First-principles data

Calculations on MgAl2B2 (P-3m1, trigonal) with r2SCAN+rVV10 yield a V/N of 13.4 Å3/atom.
With r2SCAN+rVV10, we obtain for Li3P (Pm-3n, cubic) a density of 1.61 g/cm^3, a formation energy with respect to competing phases of 74 meV per atom and a cohesion energy of 2.82 eV atom⁻¹. As measured, Li3P (hexagonal, P63/mmc) has a density of 1.43 g/cm³.
Calculations on Al2SnO5 (Pbam, orthorhombic) with DFT-HSE06 yield a calculated smallest valence-to-conduction band separation at the same k-point of 3.66 eV and a calculated band-gap energy (incl. SOC) of 3.66 eV.
With r2SCAN, from the optical spectrum, we obtain for AuSb2 (Pa-3, cubic) (wavelength: 633, thickness: 10) a plasma frequency of the conduction electrons of 4.87 eV.
Calculations on TmScRh2Te2 (P-4m2, tetragonal) (element: Te) with r2SCAN+rVV10, harmonic yield a softest optical mode frequency at the Γ point (r2SCAN, negative for an unstable mode) of 107 cm-1, a highest q = 0 phonon frequency from the analytic part of the r2SCAN dynamical matrix of 236 cm-1, a lowest r2SCAN vibrational frequency among modes that double the unit cell (negative for an imaginary mode) of 55 cm-1, a largest imaginary phonon frequency (r2SCAN, given as negative, 0 if none) of 0 cm-1, a maximum phonon frequency (r2SCAN) of 248 cm-1 and a mode-averaged phonon frequency ω_avg from the r2SCAN meta-GGA of 148 cm-1.
With DFT-r2SCAN, we obtain for CaSc3O2N2 (R-3m, rhombohedral) a reflectivity difference ΔR between polarisations at λ = 633 nm of 33 points, a mean interband contribution to Im ε between 800 and 2500 nm of 11.3, a volume-normalized absorption cross-section of a small spherical particle in water, averaged over λ = 700–1350 nm of 30.0 μm² per μm³ and a volume-normalized absorption cross-section of a small spherical particle in water, averaged over λ = 400–700 nm of 13.6 μm² per μm³.
With phonons at Γ and the response to a field (r2SCAN+rVV10), we obtain for Ag2ZnGeTe4 (Pc, monoclinic) (temperature: 900, bands: hse06, carriers: holes, doping: 19) a static relative permittivity supplied to AMSET of 12.2 and an effective polar optical phonon energy of 19 meV.
With DFT-r2SCAN, we obtain for CaCu4Au (F-43m, cubic) a V/N of 14.8 Å3/atom.
Calculations on the (100) α-GeS surface with DFT-r2SCAN yield a γ_surf of 0.11 J/m2.
Calculations on CaBeO2 (P3121, trigonal) with an optimally tuned hybrid (PBE-based) yield a calculated energy difference ΔEg between the smallest direct and fundamental band gaps using the optimally tuned (OT) hybrid of 0.20 eV, a tuned short-range exact-exchange mixing parameter of 32.2 % and a position variance ⟨r²⟩ − ⟨r⟩² of the tuning Wannier function of 1.05 Å².
With DFT-HSE06, we obtain for La6MoO12 (R-3, rhombohedral) an E_form of -3.26 eV atom⁻¹.
Calculations on the (211) cubic Laves phase HfCo2 surface with DFT-r2SCAN yield a γ_surf of 2.61 J/m2.
With DFT-r2SCAN, we obtain for WSiO5 (Pnma) a density of 4.82 g/cm^3, a formation energy with respect to competing phases of 50 meV per atom and a cohesion energy of 6.38 eV atom⁻¹.
With r2SCAN+rVV10, we obtain for Cd3SiAs6 (Pnn2, orthorhombic) a modulus of elasticity in shear of 22 GPa and an E-modulus of 59 GPa.
Calculations on TaW4TcS12 (Pmmn, orthorhombic) with HSE06+D3 yield a calculated energy gap of 1.07 eV.
Calculations on the (001) surface of YSbO4 (P-1) with DFT-r2SCAN yield an E_vac − E_VBM of 5.78 eV.
Calculations on BaSrMn2O6 (Fm-3m, cubic) with r2SCAN+U yield a wavenumber of the lowest optical phonon at the Γ point of -77 cm-1.
Calculations on YB3O6 (Cc, monoclinic) (NSP calculation) with DFT-HSE06 yield a V/N of 8.3 Å3/atom.
Calculations on Sr2MgAs2 (Cmc21, orthorhombic) with HSEsol yield an optical dielectric constant of 7.39, a wavenumber of the lowest optical phonon at the Γ point of 79 cm-1 and a highest zone-centre phonon wavenumber with the longitudinal-optical (LO) correction of 311 cm-1.
Calculations on TlNi3ScHf3Te8 (P3m1, trigonal) with DFT-r2SCAN yield an E_form of -0.86 eV atom⁻¹.
With a learned potential, harmonic, on a structure that the potential relaxed and DFT didn't, we obtain for YFeF5 (C2/c) a minimum optical mode frequency at Γ from a machine-learning force field (MLFF, imaginary modes negative) of 45 cm-1, a maximum phonon frequency at Γ from a machine-learned interatomic potential (no NAC) of 556 cm-1, a phonon ω_min over cell-doubling q (ML potential, < 0 if imaginary) of 31 cm-1, a MLIP minimum phonon frequency ω_min (negative if imaginary, otherwise 0) of 0 cm-1, a highest phonon frequency from a machine-learned interatomic potential of 606 cm-1 and a ⟨ωph⟩ (ML potential) of 257 cm-1.
Calculations on ScSeS (P-1, triclinic) with derived from AMSET without the carriers' screening of phonons (r2SCAN's bands fitted to HSE06's, with spin-orbit coupling), and from the phonons' Boltzmann equation (r2SCAN) yield a dimensionless figure of merit at 600 K, optimized over hole concentration, with the phonon thermal conductivity scaled from 300 K of 0.45.
With DFT-HSE06, we obtain for Sr3Ca2YAlSn5O18 (P21, monoclinic) a density of 5.98 g/cm^3 and a formation energy with respect to competing phases of 40 meV per atom.
With DFT-r2SCAN, we obtain for the (111) Li2MgGa surface (P4/nmm, tetragonal) a γ_surf of 0.89 J/m2.
Calculations on the (10-1) Li2Ag4Te3 surface (P2/c, monoclinic) with r2SCAN+D4 yield a γ_surf of 0.38 J/m2.
With DFT-r2SCAN, we obtain for the (100) surface of Li3Sm3Te2O12 (Ia-3d) (remark: may be polar) a γ_surf of 1.67 J/m2.
Calculations on ReSi2 (P6222) with DFT-r2SCAN yield an E_form of -0.05 eV atom⁻¹. Experiment gives ReSi2 (phase not stated) a formation enthalpy of -90.3 kJ/mol (298 K, nominal disilicide, real composition probably ReSi1.75).
With the Boltzmann equation for a metal (on r2SCAN's electron-phonon coupling, with PBEsol's spin-orbit correction), we obtain for ordered Ta2.5Nb0.5Re2 (P4/mmm, tetragonal) (spin-orbit: if heavy) a phonon-limited electrical resistivity at 300 K (r2SCAN, including any spin-orbit correction) of 4.62 μΩ-cm, a phonon-limited electrical resistivity at 300 K in the lowest-resistivity direction of 3.92 μΩ-cm, a resistivity anisotropy ρ_max/ρ_min of 1.83, an electron MFP at 300 K (r²SCAN, incl. SOC correction if any) of 38.6 nm, an electron transport relaxation time τtr at 300 K (Drude model, r2SCAN, incl. any SOC correction) of 45.2 fs and a r2SCAN square-wire resistivity ρ (w = 8 nm, T = 300 K, any SOC correction included) of 23.8 μΩ-cm.
With r2SCAN+D4, we obtain for Pt7Te6 (R-3m, rhombohedral) a magnetic moment per atom of 0.00 Bohr magnetons per atom.
Calculations on Nb2SiTe4 (P21/c, monoclinic) with DFT-HSE06 yield a calculated smallest valence-to-conduction band separation at the same k-point of 0.59 eV.
Calculations on chalcopyrite CuBSe2 (I-42d) with r2SCAN+rVV10 yield a density of 5.76 g/cm^3, a formation energy with respect to competing phases of 33 meV per atom and a cohesion energy of 4.14 eV atom⁻¹.
Calculations on the (101) surface of CaMoO4 (I41/amd) with DFT-r2SCAN yield a γ_surf of 0.54 J/m2.